Task: estimate the PBEsol on HSE06 geometries result for Al on Hf's site next to Ta on Hf's site in HfO2 (Pca21) (charge -1, spin 1/2, about C1 symmetry, nucleus: Hf with 7 O at 2.08 to 2.26 Å, 3.36 Å from the atom with the most spin) (remark: the electron may be partly the host's own).
Answer: local spin population from Voronoi analysis 0.013 electrons